We ran harmonic transition-state theory on optB88-vdW//rev-vdW-DF2 on O2* dissociation to 2 O* on Rh(211) pre-covered with 7.5 O atoms/nm² (in-plane cell area 1.07 nm²) (remark: the same calculation in rev-vdW-DF2 missed its lab check on clean surfaces' barriers; the layer rearranges into a higher form than its reference, and a lower one may exist; no saddle, as the path falls straight to the products) and found that its log10 of the backward rate constant in s⁻¹ (300 °C, per site at unit coverages) is 0.5.

We ran harmonic transition-state theory on optB88-vdW//rev-vdW-DF2 on the reaction HCOOH* → COOH* + H* on Ru(10-15) precovered with 2.2 TMM per nm² (1.35 nm² cell, tmm: trimethylenemethane) (remark: the same calculation in rev-vdW-DF2 missed its lab check on clean surfaces' barriers; the layer rearranges into a lower form than its reference; the layer has a lower arrangement that the search missed; the barrier may be too high, as the path starts above the reactants' lowest state; counts from the reactant's rearranged layer; the top may be too high, as its layer is in a higher form than the reactant's; the search may have missed a lower arrangement of the layer) and found that its log10 of the backward rate constant in s⁻¹ (300 °C, per site at unit coverages) is 3.0.

When the splitting of surface-bound CH3CH2OH into surface-bound CH3CHOH and H on the molybdenum (110) surface already carrying 2.3 ethylcyclopentadienyl ligands per square nanometer (in-plane cell area 1.75 nm²) is calculated with harmonic transition-state theory on RPBE//rev-vdW-DF2, the log10 of the backward rate constant in s⁻¹ (300 °C, per site at unit coverages) is -1.6 and the log10 of the reaction probability per collision from the gas (300 °C, if the layer doesn't block it) is -20.9.